Calculations on an O atom (bonded to 3 In and 1 Ga; 2.81 Å from the defect) at an O vacancy holding one H (charge -1; as H on metal; the missing O was bonded to 2 Ga and 1 Zn; nearest metals Ga at 1.9 Å, Zn at 2.5 Å, Ga at 2.9 Å, Ga at 3.1 Å and In at 3.6 Å) in InGaZnO4 in the amorphous phase with LAK on r²SCAN geometries (remark: such values missed their lab check; a learned potential made the glass; metals trap two of the electrons, and in HSE06 such forms are almost never as stable as charge +1; includes a lasting rearrangement of the glass) yield a C_Q(¹⁷O) of -2.49 MHz.